Calculated properties

LiAs3O8 in C2/m was studied in DFT (r2SCAN), where its electron effective mass m* equals 0.55 m_0.